DFT results

With r²SCAN, we obtain for In3AlN2AsP [P1, No. 1] a ΔHf of -0.21 eV per atom. Calculations on a F atom occupying an O lattice site (F_O) in Y4O [Pm-3m, No. 221] (1 in 8) with r²SCAN+D3(BJ) yield a D(E) averaged from about 0.4 eV below to about 0.4 eV above EF of 1.145 states/eV per atom.